First-principles data

Al on Si's site near the interface of SiO2 on Si0.75Ge0.25(001) strained to Si, 1.3 Å from interface 1 in a-SiO2, coordinated by 4 O by TASK (remark: one site in one model; shallow levels aren't counted) -> sole stable charge state within the Si0.75Ge0.25 band gap -1 e
Si dangling bond (backed by two Si and one Ge) with added NH2 near the interface of HfO2/SiO2 on Si0.75Ge0.25(001) strained to Si, 0.5 Å below interface 1 on the Si0.75Ge0.25 side, top SiO2/Si0.75Ge0.25(001) interface by HSE06 (remark: one site in one model; shallow levels aren't counted; a lower structure may be missing; its depth differs with its charge) -> sole stable charge state within the Si0.75Ge0.25 band gap 0.00 e